First-principles data

Within PET-OMAD-S (machine-learned potential), Ca3 Pt4 Y1 (I4/mmm) is found to have an elastic stiffness coefficient c44 of 41.23 GPa, a polycrystalline Poisson's ratio ν (Hill average) of 0.338, a polycrystalline longitudinal sound velocity of 3.503 km/s, an aggregate shear-wave velocity VS of 1.732 km/s and a Debye characteristic temperature from elastic data of 212.3 K.
Within r2SCAN meta-GGA, Br6 Cd1 Si1 (R-3) is found to have a theoretical minimum direct band gap of 1.615 eV.